DFT results

[r2SCAN] RbCu3OSe (P3m1): enthalpy of formation = -0.6 eV/atom
[PBEsol] AlN (aluminum nitride) (R3m), -1.6% uniaxial strain along [0001]: lowest zone-centre optic mode frequency (negative when imaginary) = 138.7 1/cm, lattice thermal conductivity at 300 K, averaged over x, y and z = 210.8 W/m-K, phonon thermal conductivity perpendicular to the c-axis at 300 K = 231.9 W/m-K, Tr(κL)/3 at 300 K with zero isotopic mass variance = 211.1 W/m-K [experiment: unstrained AlN (phase not stated): thermal conductivity 180 W/(m K) (ceramic, sintered with 8% Y2O3, yttrium aluminate second phase), thermal conductivity 185 W/(m K) (ceramic, sintered with 5% YF3, yttrium aluminate second phase)]
[PBEsol] Ta-Zn-Ga compound TaZnGa2 (P4/mmm): V/N = 15 A^3/atom
[PBEsol] Li-Zr compound LiZr3 (P6_3/mmc): compression modulus = 75 GPa
[PET-OMAD-S (machine-learned potential)] TaSi2C3 (P3m1) (remark: without LO-TO splitting): highest Γ-point phonon frequency = 800 1/cm
[evGW0@r2SCAN] Pb3STe2 (I4/mmm): calculated energy gap = 0.6 eV
[LDA] Hf3ZrS8 (P-3m1): V/N = 21 A^3/atom
[evGW0@PBEsol] TiAs2S6 (R3): calculated energy gap = 2.8 eV
[r2SCAN+D3(BJ)] ordered Ba0.5Ca0.5WS4 (I-4): electron effective mass m* = 1.03 m_0
[PBEsol] SrZnAsF (P4/nmm) (remark: doubtful): ν (Hill average) = 0.268, shear sound speed (polycrystalline) = 2.447 km s⁻¹, Debye characteristic temperature from elastic data = 305.2 K
[LDA+SOC] PbSnTe2 (lead tin telluride) (R-3m): V/N = 31 A^3/atom
[TASK] CaIn2O4 (calcium indium oxide) (Fd-3m), -3.6% biaxial strain in the (001) plane: calculated energy gap = 3.9 eV [experiment: unstrained CaIn2O4 (Pnma): band gap 3.2 eV (powder, approximate, RuO2-loaded photocatalyst)]
[HSE06] In2Al3As5 (I-4m2), at 3 GPa: calculated min. direct gap = 1.943 eV
[vdW-DF-cx] Pd-Ni compound Pd5Ni (P4/mmm): calculated energy gap = 0.0 eV
[r2SCAN] Rb4Al3GaSi2Ge2 (Imm2) (remark: doubtful): electron effective mass m* = 0.26 m_0
[r2SCAN] Al3NAs2 (I-4m2) (remark: without LO-TO splitting): highest Γ-point phonon frequency = 514 1/cm